Computed values

Compound  Symmetry  System  Functional  Result
TiVO₃  R3c  substitutional Mn impurity at the vanadium site (Mn_V), 1 of 8 replaced  HSE  calculated max. energy gap near E_F 0.990 eV; calculated HOMO-LUMO gap 0.990 eV; total magnetic moment per cell 2 μB; maximum atom-resolved spin moment 4.478 μB
(112̄0) PdPt₂NiGe₂ surface  P3m1  8.0 Å thick film  HISS  electronic density of states near the Fermi level (within about 0.2 eV) 0.353 states/eV per atom
Ga₅BAs₆  Pm  -  PBEsol0  median photon energy of the optical transitions 5.588 eV
Pt3B2  R-3c  -  r²SCAN  electronic density of states near the Fermi level (within about 0.4 eV) 0.145 states/eV per atom